Zn2SnSe3S (space group Cm) by SOGGA11 → electron effective mass 0.24 m_e
B5N4P (space group I-4, no. 82) by mBEEF (remark: doubtful) → electron effective mass 0.36 m_e
chalcopyrite cadmium silicon diarsenide by GLLB-SC → electron effective mass 0.07 m_e
Cd2GeTe4 (space group I-42m, no. 121) by DFT (PBEsol) (remark: doubtful) → electron effective mass 0.63 m_e
Ga2Al2B2AsP5 (space group C2, no. 5) by r2SCAN meta-GGA (remark: doubtful) → electron effective mass 0.35 m_e
Li2MgZnN2 (space group R3m, no. 160) by DFT (PBEsol) → electron effective mass 0.19 m_e
BeSe (beryllium selenide) (space group P-3m1, no. 164) by DFT-LDA → electron effective mass 0.48 m_e
Pb2ClF5 (space group I4mm, no. 107) by r2SCAN meta-GGA → electron effective mass 0.54 m_e